Simulation summary

Calculations on a Zn atom (bonded to 4 O at 1.94 to 2.01 Å) in InGaZnO4 in a low-density amorphous state at 4.75 g/cm³ (no defects, quench #7) with HSE06 on r2SCAN geometries (remark: such values missed their lab check; a learned potential made the glass; the sign means little, as η is near 1) yield a ⁶⁷Zn quadrupolar coupling constant C_Q of -14.4 MHz.
Calculations on the product complex of the gas-phase reaction Hf(CH3O)3Cp + HOSiH2OSiH2OH → Hf(OSiH2OSiH2OH)(CH3O)2Cp + CH3OH (singlet; second reactant: a molecular model of a pair of neighbouring silanols; surface modeled: silica) with ωB97X-D3(BJ) yield a scissile Hf–O bond distance of 2.38 Å, a Mayer bond index of the Hf-O bond that the reaction cleaves of 0.31, a scissile H–O bond distance of 2.16 Å, a Mayer bond index of the H-O bond that the reaction cleaves of 0.00, a Hf-O bond distance (bond that forms during the reaction) of 2.06 Å and a Mayer bond index of the Hf-O bond that the reaction creates of 0.72.
With harmonic transition-state theory on rev-vdW-DF2, we obtain for Rh(C2H5)(PF3)2(ads) → Rh(PF3)2(ads) + C2H5(ads) on Rh(111) (remark: this method missed its lab check on barriers) a log10 of the forward rate constant in s⁻¹ at 200 °C of 8.5, a log10 of the forward rate constant in s⁻¹ at 300 °C of 9.2, a log10 of the forward rate constant in s⁻¹ at 400 °C of 9.8 and a 300 °C reverse rate constant per site at unit coverages, log10(k/s⁻¹) of 9.4.
With r2SCAN, we obtain for Fe on Hf's site in monoclinic HfO2 in P21/c (net spin 6 μB at charge +2 and 5 μB at charge +1) (remark: the same atoms are lower as another defect; the spin is unsure; one charge would lose its carrier to a band) a generalised configuration coordinate offset ΔQ between the +2 and +1 charge states of 2.39 amu^½ Å and a largest single-atom relaxation between charge states +2 and +1 of 0.14 Å.
Calculations on the gas-phase dissociation nHexNH2 → CH3CH2CH2CH2CH2CH2NH + H (parent molecule: hexylamine) with PBE0-D3(BJ)//ωB97X-D3(BJ) (remark: not checked against measurements) yield an energy required to break the bond at T = 0 K of 4.07 eV.
Calculations on tetragonal (P42/nmc) Hf0.5Zr0.5O2 with Zn on 3.12% of the cation sites and compensating vacancies on 1.56% of the O sites (clamped to the polar phase's (111) plane at 0% biaxial strain, in its own lowest orientation, one quasi-random Zr16Hf15ZnO63 cell) with PBEsol (remark: not checked against measurements) yield a smallest of the three pseudocubic lattice parameters of 5.065 Å, an intermediate-length cell edge in the pseudocubic setting of 5.066 Å and a longest pseudocubic lattice parameter of 5.179 Å.
Calculations on a surface Ti atom (bonded to 5 N, and to C of the adsorbate; 0.1 Å below the adsorbate-free surface's top heavy atom; one of 2 alike) beside intact adsorbed AlMe3 on clean (100)-oriented TiN surface (0.86 nm⁻² coverage) with r2SCAN ΔSCF on r2SCAN+rVV10 geometries (remark: its lab check passed, but had no case like this; its calibration, in a metal, may not carry over) yield a Ti 2p3/2 BE (vs. EF, one-point calibration to experiment) of 454.80 eV.
Calculations on an In atom (neighbours O at 2.07, 2.11, 2.12 and 2.13 Å; H at 1.89 Å; nearest metal In at 3.25 Å; 1.89 Å from the defect) at an O vacancy holding one H (charge +1; as H on metal; the missing O was bonded to 3 In and 1 Zn; nearest metals In at 2.1 Å, In at 2.3 Å, Zn at 2.4 Å, In at 2.7 Å and Zn at 3.1 Å) in In-Ga-Zn oxide (amorphous, 4:2:3 metal atomic ratio) with r2SCAN (remark: such values missed their lab check, which had only other elements; a learned potential made the glass) yield a C_Q(¹¹⁵In) of -218 MHz and a quadrupolar asymmetry of 0.89.
With B3LYP-D4/C-PCM, we obtain for the first transition state in the aqueous cleavage of the Ge-H bond of Ge(SiH3)3-H (a cluster model of SiGe) by F⁻ (3 further explicit waters, etchant at 1 mol/L, direct path with no adduct; at this point: Ge-F forms, Ge-O forms and Ge-H breaks) a Ge–H(leaving group) distance of 2.979 Å and a magnitude of the unstable-mode frequency of 82 cm⁻¹.
Calculations on the reaction [CHO2]* + HfCp(NMe2)3 → NMe2* + [CHO2]Hf(C5H5)(NMe2)2* (HfCp(NMe2)3 = (cyclopentadienyl)tris(dimethylamido)hafnium) at a full inhibitor layer of HCOOH (bound by HCOOH → CHO2* + ½ H2; 6.7 per nm²) on bare copper(111) (slab cell with a surface area of 1.48 nm²) with rev-vdW-DF2//r2SCAN+rVV10 (remark: not checked against measurements; a lower path may exist; a surface atom is drawn up, over an unknown barrier; an unconfirmed saddle) yield a transition-state energy relative to the separated reactants of 0.82 eV and a transition-state energy relative to the adsorbed state of 1.66 eV.
Calculations on an Al atom (bonded to O and 2 C, and to 2 Mo of the surface) of intact adsorbed AlMe2(OiPr) on clean (110) surface of molybdenum (0.89 nm⁻² coverage) with RPBE ΔSCF on r2SCAN+rVV10 geometries (remark: its lab check passed, but had no case like this; its calibration, in a metal, may not carry over; at best metastable, as a reacted form is lower) yield an Al 2p3/2 BE (vs. EF, one-point calibration to experiment) of 72.77 eV.
With r2SCAN, we obtain for Si substituting for Ni at the coincidence interface of NiAl(110) with Si-terminated 3C-SiC(111) (solute at its lowest-energy site, one per 1.16 nm², with SiC strained 1.4% and -0.6% to fit a 10:14 surface-cell match at 10.9° rotation) (remark: an idealized interface, with no sites tried inside the SiC) a silicon solute atomic volume from Voronoi analysis of 14.5 Å³.
With optB88-vdW//r2SCAN+rVV10, we obtain for an inhibitor layer of CF3COOH (bound by CF3COOH + OH* → C2O2F3* + H2O) on a-SiO2 slab with 4.1 surface OH per nm² (slab cell with a surface area of 1.45 nm²) (remark: r2SCAN+rVV10 missed its lab check on layers' densities and losses; one patch of a glass that a learned potential made; the slab has a lower form) a reaction energy per newly adsorbed molecule as the surface density rises from 0 to 0.7 molecules/nm² of -0.14 eV, a reaction energy per newly adsorbed molecule as the surface density rises from 0.7 to 1.4 molecules/nm² of 0.17 eV, a reaction energy per newly adsorbed molecule as the surface density rises from 1.4 to 2.1 molecules/nm² of 0.06 eV, a reaction energy per newly adsorbed molecule as the surface density rises from 2.1 to 2.8 molecules/nm² of -0.04 eV, a reaction energy per newly adsorbed molecule as the surface density rises from 2.8 to 3.4 molecules/nm² of 0.16 eV and a reaction energy per newly adsorbed molecule as the surface density rises from 3.4 to 4.1 molecules/nm² of 0.70 eV.
With HSE06, we obtain for interstitial hydrogen in amorphous indium gallium zinc oxide (In:Ga:Zn = 2:1:2) (mean over 4 sites with 2 In around the hydroxyl's O) (remark: a learned potential made the glass; not checked against measurements) a lowest single-step proton hopping barrier between O atoms, charge state +1 of 1.10 eV.
Calculations on perovskite SrTiO3 with 3 Sr replaced by Ba in a supercell of 4 formula units (lowest arrangement found, (110) film at +2% biaxial strain, space group Pm) with LDA (remark: not checked against measurements; for one orientation of the dopants) yield a calculated Eg of 2.13 eV.
With PBEsol, we obtain for rutile TiO2 ((100) film strained 25% of the way to the lattice of MoO2, space group C2, the ideal rutile cell's axes) (remark: not checked against measurements; its symmetry isn't settled; undoped rutile TiO2 comes out much too soft) an average a-axis polar displacement of titanium atoms of 0.000 Å, an average b-axis polar displacement of titanium atoms of 0.000 Å, an average c-axis polar displacement of titanium atoms of 0.000 Å and an ionic polarization P_ion (nominal charges) of 0.0 μC/cm2.
Calculations on Ti2ZrH4 in #227 (after r2SCAN structural relaxation) with r2SCAN + Boltzmann transport with a constant mean free path (remark: this method missed its lab check; its Fermi surface is small, so slight doping could change this greatly; the bands' parts of the mean Hall coefficient nearly cancel, so unequal scattering could change even its sign) yield an ordinary RH (295 K, B → 0) of 44.8 ×10⁻¹⁰ m³/C.
Calculations on interstitial Mn in bixbyite In2O3 in Ia-3 with HSE06 (remark: this charge state isn't settled) yield a dNN(Mn–O) at q = +4 of 1.88 Å, a dNN(Mn–O) at q = +3 of 1.91 Å and a dNN(Mn–O) at q = +2 of 2.12 Å.
Calculations on Na hopping between interstitial positions in c-boron nitride (path: the lowest for long-range travel, charge +1) with PBEsol (remark: not checked against measurements) yield an Em of 1.83 eV, a pressure derivative of the migration barrier, dE_m/dP of 3.2 Å³, a strain derivative of the migration barrier for biaxial strain in the (001) plane (tensile positive) of -118 meV/%, a lower limit over orientations of the slope of hopping barrier versus tensile strain, uniaxial loading along [110] of -197 meV/% and a maximum strain derivative of the migration barrier over orientations, uniaxial stress along [110] (tensile strain positive) of 78 meV/%.
With RPBE on r2SCAN geometries, we obtain for the coherent twin interface on the (10-11) plane in osmium (Os) in #194 (remark: not checked against measurements) a planar fault energy of 715 mJ/m².
With r2SCAN ΔSCF on r2SCAN+rVV10 geometries, we obtain for a C atom (bonded to H, 2 C and Pt, and to Ti of the surface) of intact adsorbed Pt(MeCp)Me3 on bare TiSi2 (001) substrate (C54 phase) (0.64 nm⁻² coverage) (remark: not checked against measurements; the thin slab distorts; the surface is metastable, as it has a lower form; partly dissociated, with a bond stretched by over 18%; at best metastable, as a reacted form is lower) a core-level C 1s binding-energy shift (relative to C bonded to H, 2 C and Pt in gaseous Pt(MeCp)Me3, 1.43, 1.43 and 2.33 Å from its heavy neighbours, after adding the adsorbate-free surface's work function) of -1.78 eV, an initial-state part of the C 1s shift (relative to C bonded to H, 2 C and Pt in gaseous Pt(MeCp)Me3, 1.43, 1.43 and 2.33 Å from its heavy neighbours, after adding the adsorbate-free surface's work function) of 0.42 eV and a final-state (screening) part of the C 1s shift (relative to C bonded to H, 2 C and Pt in gaseous Pt(MeCp)Me3, 1.43, 1.43 and 2.33 Å from its heavy neighbours, after adding the adsorbate-free surface's work function) of -2.20 eV.
Calculations on Si-terminated NbSi2(10-12) with one Nb atom replaced by Si at a depth of 4.1 Å with rev-vdW-DF2 yield a Si height above the topmost atoms of the clean surface of -3.83 Å, a Δr(Si) relative to the lattice site of 0.77 Å, a distance between Si and its nearest Si neighbour of 2.42 Å, a distance from the silicon atom to its nearest niobium neighbor of 2.65 Å, a q_Bader(Si) of -0.13 e and a maximum displacement of the host atoms of 0.35 Å.
Calculations on the gas-phase dissociative electron attachment e⁻ + SiMe3Cl → SiMe3⁻ + Cl with CCSD(T)//ωB97X-D3(BJ) (remark: not checked against measurements) yield an Eth (thermochemical, 0 K) of 4.12 eV.
Calculations on gaseous Mo(OtBu)5 with PBE0-D3(BJ) yield a total dipole moment of 1.94 D, a highest occupied molecular orbital (HOMO) energy of -5.24 eV, a calculated E_gap (HOMO-LUMO) of 3.40 eV, a zero-point vibrational correction of 1653.1 kJ/mol, an entropy at 298 K and standard pressure of 883 J/(mol K) and a wavenumber of the strongest IR-active mode in the harmonic approximation of 972 cm⁻¹.
With RPBE, we obtain for diffusion of the Al self-interstitial along the Σ3 (112)[1-10] symmetric tilt grain boundary in CsCl-type RuAl (remark: not checked against measurements; the defect's lowest form includes an antisite, and might come apart; a path might leave an antisite behind) a lowest-direction migration energy relative to bulk of 0.03 eV and a migration barrier in the easiest direction minus the bulk's, plus the segregation energy of -1.08 eV.
With r2SCAN+rVV10, we obtain for the band of the N-C stretch of CH2 bonded to C and N (mixed with the rock of CH3 bonded to C; C-C stretch of CH3 bonded to C; the lower in wavenumber of 2 such; one mode per cell) at the reacting site after the step Si-H* + Hf(NEtMe)4 → Si-Hf(NEtMe)3* + HNEtMe on Si(100)-(2×1):H with one H bonded to each Si of every dimer (A_cell = 1.2 nm²) (remark: the product may have lower forms) a harmonic frequency ω of 876 cm⁻¹ and a harmonic wavenumber ν̃ of the deuterated analogue (D instead of H) of 735 cm⁻¹.
Calculations on a substitutional fluorine impurity (F_O) in amorphous In-Ga-Zn-O of composition In:Ga:Zn = 1:3:6 (at the oxygen site bound to gallium at 1.87 and 1.95 Å and to zinc at 1.99 and 2.33 Å prior to defect formation) with HISS (remark: a learned potential made the glass; not checked against measurements; one site in one model) yield an Ec − ε(-1/+1) of -0.18 eV.
With r2SCAN+rVV10, we obtain for a single Cu adatom on Ir(111) under 3% of biaxial compression a d_min(adatom–Ir) at the saddle point of the lowest-energy hopping path of 2.43 Å, a zTS − z_top(clean) for the lowest-barrier hop of 2.02 Å, a Bader charge in the transition state (TS) of the easiest hop of 0.32 e and a Hirshfeld spin moment (absolute value) of the diffusing adatom at the top of the lowest hopping barrier of 0.00 μ_B.
With HSE06 (partly with r2SCAN force constants) + T-matrix and Boltzmann transport, we obtain for a Fe interstitial (Fe_i) in diamond (carbon) (1 × 10²⁰ cm⁻³ defects in the -1 charge state, 1 unpaired electron each, excluding scattering by free carriers) (remark: the same calculation in r2SCAN missed its lab check on dopants that give free carriers; leaves out scattering by the defect's spin or reorientation; rough, as its spin state depends on the k-points) a suppression of the phonon thermal conductivity at 300 K of 88 % and a Δ(1/κ) at 300 K of 2.9 m K/kW.
Calculations on the reaction PH2* → PH* + H* (decomposition of an adsorbed fragment; the group's H moves to a surface Si atom that is two bonds from its site, and its P atom bonds to a surface Si atom that is two bonds from its site) at the two atoms of one dimer (Si-PH2 and Si-H) on otherwise clean (2×1)-Si(001) with a lone P atom right below the active site (lateral cell area of 2.36 nm²) with rev-vdW-DF2//r2SCAN+rVV10 (remark: r2SCAN+rVV10 missed its lab check on barriers; a bare dimer is flat rather than buckled in some state) yield a reaction barrier of 0.80 eV and a reverse activation barrier Ea(rev) of 0.93 eV.
Calculations on the second intermediate in the aqueous cleavage of the Si-N bond of SiH2(NH2)-NHSiH3 (a cluster model of hydrogen-rich nitride or polysilazane) by water (helped by H3PO4) (3 further explicit waters, etchant at 1 mol/L, associative path; at this point: adduct) with ωB97M-V/SMD//B3LYP-D4 yield a Wiberg bond index of the Si–N bond to the leaving group of 0.43, an IAO atomic charge at the Si centre of 1.27 e, an IAO charge q(N) of the leaving atom of -0.95 e and a bond order (Wiberg) of the new Si–O linkage of 0.67.
With ωB97M-V/SMD//B3LYP-D4 with 12 explicit outer waters, we obtain for the acid dissociation [Ge(C6H4O2)(OH)2(H2O)] ⇌ [Ge(C6H4O2)(OH)3]⁻ + H⁺ in water (ligand, in any protonation state: catecholate) (remark: this method missed its lab check; the method's mean absolute error on like measurements is 1.6 log units) a −log Ka at 25 °C of 2.2 and a ΔrG° at 25 °C of 12.4 kJ/mol.